DFT results

Within GFN1-xTB (tight binding), GeSi5 [#12] (-1.5% uniaxial strain along [010]) is found to have a theoretical direct band gap of 0.160 eV.
Experimentally, unstrained ZnS (4H, P63mc) has a band gap of 3.85 eV. Within HSE06@PBE, 4H-ZnS [#186] (+1.6% biaxial strain in the (0001) plane, other dimensions held) is found to have a theoretical direct band gap of 3.265 eV.
A two-dimensional crystal of CuBr (on the lattice of CuI) was studied in HSE06, where its theoretical direct band gap equals 3.209 eV.
MgRbF3 [#221] (on the lattice of CsMgF3) was studied in HSE06@PBE, where its theoretical direct band gap equals 8.667 eV.